DFT-PBEsol run on Cu4NpO5 in I4/m, #87 finished: density = 9.056 g/cm³, mean distance to the nearest neighbour = 2.062 Å, lattice constant a = 6.753 Å, lattice constant c = 4.594 Å, mean distance from the Cu site to its 6 nearest neighbours = 2.204 Å